Calculated properties

* Ga$_3$AlN$_2$Sb$_2$ [#1], neutral gallium-site vacancy (site 1 of 6), cell size N$_{atoms}$ = 32: HSE06 electronic density of states near the Fermi level (within about 0.4 eV) 0.143 states/eV per atom